DFT results

At the r2SCAN+rVV10 level, a Cl interstitial defect (Cl_i) in tetragonal MgZnSe2 in P-4m2 (chemically ordered alloy) (remark: the guest may have taken a host atom's site) shows a chlorine Bader net charge at a total defect charge of +1 of -0.83 e.